Relaxed structures from a DFT study of these cases:
- the Si-H pair (Si on Ru's site and interstitial H) in Ru (P63/mmc); 96-site supercell
- Si on Ru's site in Ru (P63/mmc); 96-site supercell
- interstitial H in Ru (P63/mmc); 96-site supercell

They can include metastable forms, forms that only their symmetry keeps from distorting, and reference structures, such as a clean host or a free molecule. Many lattices were held, and may come from another functional. Learned potentials proposed many of the starting structures, and made any amorphous part.

A supercell with Si in place of Ru and interstitial H (1 H, 95 Ru and 1 Si atoms), relaxed in r2SCAN:
97
Lattice="10.8325 0 0 -5.4162 9.3812 0 0 0 12.8055" pbc="T T T"
Ru 2.717 1.578 1.072
Ru 5.416 1.561 1.067
Ru 8.116 1.578 1.072
Si 0 1.7 1.131
Ru -1.376 3.921 1.07
Ru 1.376 3.921 1.07
Ru 4.056 3.905 1.067
Ru 6.776 3.905 1.067
Ru 5.416 6.248 1.073
Ru -2.707 6.26 1.068
Ru 0 6.253 1.068
Ru 2.707 6.26 1.068
Ru -4.043 8.563 1.084
Ru -1.356 8.599 1.067
Ru 1.356 8.599 1.067
Ru 4.043 8.563 1.084
Ru 1.343 0.789 3.198
Ru 4.062 0.784 3.202
Ru 6.77 0.784 3.202
Ru 9.489 0.789 3.198
Ru 0 3.142 3.224
Ru 2.711 3.131 3.206
Ru 5.416 3.128 3.203
Ru 8.121 3.131 3.206
Ru -1.356 5.475 3.204
Ru 1.356 5.475 3.204
Ru 4.061 5.471 3.206
Ru 6.771 5.471 3.206
Ru -2.707 7.82 3.206
Ru 0 7.819 3.202
Ru 2.707 7.82 3.206
Ru 5.416 7.811 3.208
Ru 0 1.566 5.321
Ru 2.709 1.565 5.334
Ru 5.416 1.564 5.339
Ru 8.123 1.565 5.334
Ru -1.36 3.915 5.344
Ru 1.36 3.915 5.344
Ru 4.06 3.907 5.336
Ru 6.773 3.907 5.336
Ru -2.707 6.256 5.339
Ru 0 6.256 5.336
Ru 2.707 6.256 5.339
Ru 5.416 6.257 5.334
Ru -4.063 8.598 5.336
Ru -1.354 8.601 5.334
Ru 1.354 8.601 5.334
Ru 4.063 8.598 5.336
Ru 1.353 0.783 7.468
Ru 4.063 0.783 7.469
Ru 6.77 0.783 7.469
Ru 9.479 0.783 7.468
Ru 0 3.128 7.472
Ru 2.705 3.125 7.471
Ru 5.416 3.126 7.471
Ru 8.128 3.125 7.471
Ru -1.355 5.475 7.471
Ru 1.355 5.475 7.471
Ru 4.062 5.471 7.469
Ru 6.771 5.471 7.469
Ru -2.708 7.817 7.469
Ru 0 7.818 7.47
Ru 2.708 7.817 7.469
Ru 5.416 7.821 7.467
Ru 0 1.569 9.613
Ru 2.712 1.565 9.598
Ru 5.416 1.561 9.601
Ru 8.121 1.565 9.598
Ru -1.357 3.911 9.603
Ru 1.357 3.911 9.603
Ru 4.058 3.905 9.604
Ru 6.774 3.905 9.604
Ru 5.416 6.248 9.592
Ru -2.707 6.254 9.6
Ru 0 6.254 9.607
Ru 2.707 6.254 9.6
Ru -4.057 8.595 9.599
Ru -1.353 8.599 9.604
Ru 1.354 8.599 9.604
Ru 4.057 8.595 9.599
Ru 1.368 0.803 11.725
Ru 4.061 0.783 11.739
Ru 6.772 0.783 11.739
Ru 9.464 0.803 11.725
Ru 0 3.123 11.741
Ru 2.71 3.123 11.736
Ru 5.416 3.126 11.736
Ru 8.123 3.123 11.736
Ru -1.356 5.472 11.738
Ru 1.356 5.472 11.738
Ru 4.063 5.47 11.735
Ru 6.769 5.47 11.735
Ru -2.7 7.813 11.733
Ru 0 7.818 11.737
Ru 2.7 7.813 11.733
Ru 5.416 7.769 11.707
H 5.416 9.308 12.73

A supercell with Si in place of Ru and interstitial H (1 H, 95 Ru and 1 Si atoms), relaxed in r2SCAN:
97
Lattice="10.8325 0 0 -5.4162 9.3812 0 0 0 12.8055" pbc="T T T"
Ru -1.394 3.893 1.046
Ru 1.394 3.893 1.046
Ru 0 6.284 1.045
Si 0 1.557 1.062
Ru 2.721 1.575 1.066
Ru 5.416 1.562 1.067
Ru 8.111 1.575 1.066
Ru 4.058 3.906 1.067
Ru 6.775 3.906 1.067
Ru -2.715 6.26 1.063
Ru 2.715 6.26 1.063
Ru 5.416 6.258 1.067
Ru -4.067 8.585 1.067
Ru -1.354 8.6 1.067
Ru 1.354 8.6 1.067
Ru 4.067 8.585 1.067
H 0 4.683 2.12
Ru 1.347 0.785 3.203
Ru 4.062 0.782 3.201
Ru 6.771 0.782 3.201
Ru 9.486 0.785 3.203
Ru 0 3.086 3.22
Ru 2.719 3.123 3.208
Ru 5.416 3.128 3.204
Ru 8.114 3.123 3.208
Ru -1.383 5.486 3.224
Ru 1.383 5.486 3.224
Ru 4.061 5.473 3.205
Ru 6.772 5.473 3.205
Ru -2.709 7.816 3.202
Ru 0 7.824 3.206
Ru 2.709 7.816 3.202
Ru 5.416 7.813 3.204
Ru 0 1.558 5.327
Ru 2.712 1.563 5.337
Ru 5.416 1.563 5.339
Ru 8.121 1.563 5.337
Ru -1.36 3.906 5.342
Ru 1.36 3.906 5.342
Ru 4.06 3.906 5.337
Ru 6.772 3.906 5.337
Ru -2.71 6.256 5.344
Ru 0 6.258 5.34
Ru 2.71 6.256 5.344
Ru 5.416 6.257 5.335
Ru -4.061 8.596 5.336
Ru -1.354 8.6 5.334
Ru 1.354 8.6 5.334
Ru 4.061 8.596 5.336
Ru 1.354 0.782 7.47
Ru 4.064 0.782 7.47
Ru 6.769 0.782 7.47
Ru 9.478 0.782 7.47
Ru 0 3.125 7.47
Ru 2.705 3.124 7.47
Ru 5.416 3.128 7.471
Ru 8.127 3.124 7.47
Ru -1.356 5.474 7.471
Ru 1.356 5.474 7.471
Ru 4.062 5.473 7.47
Ru 6.77 5.473 7.47
Ru -2.708 7.817 7.469
Ru 0 7.818 7.469
Ru 2.708 7.817 7.469
Ru 5.416 7.822 7.469
Ru 0 1.563 9.617
Ru 2.711 1.565 9.603
Ru 5.416 1.565 9.602
Ru 8.121 1.565 9.603
Ru -1.358 3.91 9.602
Ru 1.358 3.91 9.602
Ru 4.06 3.909 9.605
Ru 6.773 3.909 9.605
Ru -2.708 6.256 9.601
Ru 0 6.256 9.605
Ru 2.708 6.256 9.601
Ru 5.416 6.259 9.604
Ru -4.062 8.597 9.602
Ru -1.354 8.601 9.606
Ru 1.354 8.601 9.606
Ru 4.062 8.597 9.602
Ru 1.346 0.786 11.737
Ru 4.062 0.783 11.738
Ru 6.77 0.783 11.738
Ru 9.486 0.786 11.737
Ru 0 3.115 11.73
Ru 2.715 3.127 11.731
Ru 5.416 3.128 11.736
Ru 8.118 3.127 11.731
Ru -1.359 5.474 11.733
Ru 1.359 5.474 11.733
Ru 4.063 5.474 11.735
Ru 6.77 5.474 11.735
Ru -2.71 7.819 11.737
Ru 0 7.821 11.732
Ru 2.71 7.819 11.737
Ru 5.416 7.814 11.735

A supercell with Si in place of Ru and interstitial H (1 H, 95 Ru and 1 Si atoms), relaxed in r2SCAN:
97
Lattice="10.8325 0 0 -5.4162 9.3812 0 0 0 12.8055" pbc="T T T"
Si 0.005 1.567 1.076
Ru 2.716 1.575 1.067
Ru 5.412 1.563 1.073
Ru 8.113 1.581 1.074
Ru -1.37 3.912 1.068
Ru 1.368 3.91 1.067
Ru 4.058 3.907 1.067
Ru 6.774 3.908 1.068
Ru -2.706 6.255 1.067
Ru -0.001 6.252 1.068
Ru 2.706 6.251 1.073
Ru 5.417 6.258 1.068
Ru -4.067 8.584 1.068
Ru -1.357 8.6 1.068
Ru 1.351 8.597 1.072
Ru 4.072 8.581 1.074
Ru 1.346 0.785 3.203
Ru 4.06 0.782 3.201
Ru 6.769 0.783 3.202
Ru 9.487 0.786 3.202
Ru -0.001 3.118 3.203
Ru 2.711 3.129 3.203
Ru 5.415 3.127 3.204
Ru 8.12 3.13 3.204
Ru -1.356 5.472 3.202
Ru 1.354 5.471 3.201
Ru 4.061 5.471 3.204
Ru 6.771 5.473 3.205
Ru -2.709 7.817 3.202
Ru -0.001 7.817 3.201
Ru 2.708 7.815 3.202
Ru 5.417 7.812 3.204
Ru 0 1.564 5.32
Ru 2.71 1.564 5.335
Ru 5.415 1.563 5.339
Ru 8.121 1.566 5.335
Ru -1.356 3.911 5.336
Ru 1.356 3.91 5.335
Ru 4.059 3.907 5.335
Ru 6.772 3.908 5.335
Ru -2.708 6.254 5.34
Ru -0.001 6.254 5.334
Ru 2.707 6.253 5.339
Ru 5.416 6.256 5.335
Ru -4.061 8.596 5.336
Ru -1.355 8.599 5.334
Ru 1.353 8.599 5.334
Ru 4.063 8.596 5.335
Ru 1.355 0.783 7.468
Ru 4.062 0.783 7.468
Ru 6.765 0.784 7.464
Ru 9.484 0.785 7.464
Ru 0.001 3.127 7.468
Ru 2.704 3.125 7.469
Ru 5.415 3.128 7.469
Ru 8.129 3.129 7.462
Ru -1.354 5.473 7.47
Ru 1.355 5.472 7.468
Ru 4.062 5.471 7.469
Ru 6.77 5.472 7.47
Ru -2.708 7.817 7.47
Ru -0.003 7.816 7.465
Ru 2.708 7.812 7.464
Ru 5.42 7.82 7.462
Ru 0.009 1.569 9.614
Ru 2.712 1.564 9.604
Ru 5.409 1.568 9.596
Ru 8.125 1.598 9.582
Ru -1.358 3.91 9.604
Ru 1.356 3.912 9.604
Ru 4.06 3.908 9.604
Ru 6.775 3.908 9.604
Ru 2.708 6.246 9.596
Ru -2.707 6.255 9.601
Ru 0.001 6.256 9.606
Ru 5.418 6.259 9.604
Ru -4.063 8.596 9.604
Ru -1.352 8.599 9.606
Ru 1.329 8.585 9.585
Ru 4.092 8.583 9.582
H 8.139 0.008 10.691
Ru 1.348 0.786 11.737
Ru 4.063 0.784 11.739
Ru 0.001 3.119 11.737
Ru 2.712 3.129 11.737
Ru 5.417 3.126 11.737
Ru 8.122 3.139 11.741
Ru -1.354 5.471 11.737
Ru 1.357 5.472 11.739
Ru 4.061 5.474 11.737
Ru 6.77 5.472 11.736
Ru -2.709 7.819 11.737
Ru -0.006 7.814 11.742
Ru 5.425 7.81 11.741
Ru 6.741 0.8 11.76
Ru 9.516 0.803 11.771
Ru 2.709 7.784 11.76

A supercell with Si in place of Ru and interstitial H (1 H, 95 Ru and 1 Si atoms), relaxed in r2SCAN:
97
Lattice="10.8325 0 0 -5.4162 9.3812 0 0 0 12.8055" pbc="T T T"
Si 0 1.569 1.071
Ru 2.724 1.58 1.059
Ru 5.416 1.561 1.067
Ru 8.109 1.58 1.059
Ru -1.371 3.913 1.066
Ru 1.371 3.913 1.066
Ru 4.057 3.907 1.067
Ru 6.775 3.907 1.067
Ru -2.705 6.255 1.066
Ru 0 6.253 1.068
Ru 2.705 6.255 1.066
Ru 5.416 6.256 1.06
Ru -4.064 8.583 1.062
Ru -1.354 8.6 1.067
Ru 1.354 8.6 1.067
Ru 4.064 8.583 1.062
Ru 1.375 0.807 3.176
Ru 4.061 0.784 3.201
Ru 6.772 0.784 3.201
Ru 9.458 0.807 3.176
Ru 0 3.129 3.199
Ru 2.712 3.127 3.203
Ru 5.416 3.127 3.203
Ru 8.121 3.127 3.203
Ru -1.356 5.472 3.202
Ru 1.356 5.472 3.202
Ru 4.064 5.474 3.203
Ru 6.769 5.474 3.203
Ru -2.702 7.813 3.197
Ru 0 7.818 3.203
Ru 2.702 7.813 3.197
Ru 5.416 7.78 3.181
H 0 0.002 4.253
Ru 0 1.596 5.345
Ru 2.718 1.569 5.34
Ru 5.416 1.561 5.338
Ru 8.114 1.569 5.34
Ru -1.355 3.909 5.337
Ru 1.355 3.909 5.337
Ru 4.058 3.907 5.334
Ru 6.774 3.907 5.334
Ru 5.416 6.248 5.34
Ru -2.708 6.256 5.339
Ru 0 6.254 5.335
Ru 2.708 6.256 5.339
Ru -1.355 8.598 5.335
Ru 1.355 8.598 5.335
Ru -4.036 8.58 5.358
Ru 4.036 8.58 5.358
Ru 1.358 0.784 7.477
Ru 4.064 0.782 7.472
Ru 6.768 0.782 7.472
Ru 9.475 0.784 7.477
Ru 0 3.129 7.475
Ru 2.705 3.124 7.471
Ru 5.416 3.126 7.469
Ru 8.127 3.124 7.471
Ru -1.355 5.472 7.47
Ru 1.356 5.472 7.47
Ru 4.062 5.47 7.471
Ru 6.77 5.47 7.471
Ru -2.704 7.814 7.475
Ru 0 7.818 7.47
Ru 2.704 7.814 7.475
Ru 5.416 7.817 7.479
Ru 0 1.565 9.621
Ru 2.712 1.565 9.604
Ru 5.416 1.563 9.602
Ru 8.121 1.565 9.604
Ru -1.356 3.911 9.604
Ru 1.356 3.911 9.604
Ru 4.06 3.907 9.605
Ru 6.773 3.907 9.605
Ru -2.707 6.254 9.601
Ru 0 6.254 9.605
Ru 2.707 6.254 9.601
Ru 5.416 6.256 9.605
Ru -4.061 8.596 9.605
Ru -1.353 8.599 9.606
Ru 1.353 8.599 9.606
Ru 4.061 8.596 9.605
Ru 1.345 0.787 11.737
Ru 4.063 0.783 11.738
Ru 6.769 0.783 11.738
Ru 9.487 0.787 11.737
Ru 0 3.118 11.739
Ru 2.712 3.13 11.735
Ru 5.416 3.127 11.737
Ru 8.121 3.13 11.735
Ru -1.354 5.472 11.737
Ru 1.354 5.472 11.737
Ru 4.062 5.472 11.735
Ru 6.771 5.472 11.735
Ru -2.708 7.817 11.739
Ru 0 7.817 11.738
Ru 2.708 7.817 11.739
Ru 5.416 7.813 11.735
